Simulation summary

At the r2SCAN+D4 level, P₂H₄S₂ (#15) shows a density of 1.62 g/cm³ and an energy above competing phases of 94 meV/atom. According to rev-vdW-DF2, Tl₂Se (#164) has a density of 8.26 g/cm³ and an energy above competing phases of 8 meV/atom. As measured, Tl2Se (phase not stated) has a density of 9.05 g/cm³ (298 K). According to GGA-PBE, RhAl₂ (#225) has a density of 5.15 g/cm³, an energy above competing phases of 140 meV/atom, a cohesive energy of 4.87 eV/atom and a states at Fermi level of 0.50 per eV per atom. According to r2SCAN+rVV10, IrSiS (P21/c) has a density of 8.83 g/cm³, an energy above competing phases of -35 meV/atom and a cohesive energy of 5.89 eV/atom. According to r2SCAN+U+rVV10, MnThI₆ (#148) has a density of 5.46 g/cm³ and an energy above competing phases of 62 meV/atom. At the GGA-PBE level, otavite (CdCO₃) shows a density of 4.77 g/cm³, an energy above competing phases of -137 meV/atom and a cohesive energy of 4.95 eV/atom. When it is measured, the density is 4.96 g/cm³. According to GGA-PBE, Nb7Ir6B7 (P-6) has a density of 12.46 g/cm³, an energy above competing phases of 79 meV/atom, a cohesive energy of 7.48 eV/atom and a states at Fermi level of 0.52 per eV per atom. According to r2SCAN+U, CaFe3O5 (Cmcm) has a density of 4.95 g/cm³ and an energy above competing phases of -4 meV/atom.